gaseous SiCl3Br⁻, doublet, anion of: bromotrichlorosilane / ωB97X-D3(BJ) / maximum Hirshfeld spin population on a single Cl atom 0.18 / Hirshfeld spin density on Br 0.25
gaseous TaCl4(NC4H8)⁻, doublet, anion of: tetrachloro(pyrrolidino)tantalum / ωB97X-D3(BJ) / maximum Hirshfeld spin population on a single Cl atom 0.06 / Hirshfeld spin population on the pyrrolidino ligand 0.06
gaseous HfCl4(thf)⁻, doublet, anion of: tetrachloro(tetrahydrofuran)hafnium / ωB97X-D3(BJ) / maximum Hirshfeld spin population on a single Cl atom 0.07 / Hirshfeld spin population on the tetrahydrofuran ligand 0.07
gaseous SiCl3(SH)⁻, doublet, anion of: trichloro(sulfanyl)silane / ωB97X-D3(BJ) / maximum Hirshfeld spin population on a single Cl atom 0.18 / Hirshfeld spin population on the sulfanyl ligand 0.05
gaseous WCl5(AsH3)⁻, triplet, anion of: (arsine)pentachlorotungsten / ωB97X-D3(BJ) / maximum Hirshfeld spin population on a single Cl atom 0.14 / Hirshfeld spin population on the arsine ligand 0.06
gaseous YCl3(NCMe)⁺, doublet, cation of: (acetonitrile)trichloroyttrium / ωB97X-D3(BJ) / maximum Hirshfeld spin population on a single Cl atom 0.50 / Hirshfeld spin population on the acetonitrile ligand 0.00
gaseous TaCl4I⁺, doublet, cation of: tetrachloroiodotantalum / ωB97X-D3(BJ) / maximum Hirshfeld spin population on a single Cl atom 0.21 / Hirshfeld spin density on I 0.77
gaseous LaCl2I⁺, doublet, cation of: dichloroiodolanthanum / ωB97X-D3(BJ) / maximum Hirshfeld spin population on a single Cl atom 0.24 / Hirshfeld spin density on I 0.75
gaseous AlCl2(dmp)⁻, doublet, anion of: dichloro(3-dimethylaminopropyl)aluminium / ωB97X-D3(BJ) (remark: the ion is at best metastable) / maximum Hirshfeld spin population on a single Cl atom 0.09 / Hirshfeld spin population on the 3-dimethylaminopropyl ligand 0.20
gaseous CoCl2Br⁺, quartet, rearranged, cation of: bromodichlorocobalt / ωB97X-D3(BJ) / maximum Hirshfeld spin population on a single Cl atom 0.21 / Hirshfeld spin density on Br 0.06
gaseous TaCl4(NC4H8)⁺, doublet, cation of: tetrachloro(pyrrolidino)tantalum / ωB97X-D3(BJ) / maximum Hirshfeld spin population on a single Cl atom 0.04 / Hirshfeld spin population on the pyrrolidino ligand 0.93
gaseous RhCl2(OH)⁻, doublet, anion of: dichloro(hydroxo)rhodium / ωB97X-D3(BJ) / maximum Hirshfeld spin population on a single Cl atom 0.06 / Hirshfeld spin population on the hydroxo ligand 0.12
gaseous GeCl3(O2CH)⁺, doublet, cation of: trichloro(formato)germane / ωB97X-D3(BJ) / maximum Hirshfeld spin population on a single Cl atom 0.31 / Hirshfeld spin population on the formato ligand 0.68
gaseous MoCl3I⁻, quartet, anion of: trichloroiodomolybdenum / ωB97X-D3(BJ) / maximum Hirshfeld spin population on a single Cl atom 0.14 / Hirshfeld spin density on I 0.15
gaseous LaCl3(C2H4)⁺, doublet, cation of: trichloro(ethylene)lanthanum / ωB97X-D3(BJ) / maximum Hirshfeld spin population on a single Cl atom 0.26 / Hirshfeld spin population on the ethylene ligand 0.72
gaseous WCl5(SMe2), name: pentachloro(dimethyl sulfide)tungsten / ωB97X-D3(BJ) / maximum Hirshfeld spin population on a single Cl atom 0.09 / Hirshfeld spin population on the dimethyl sulfide ligand 0.02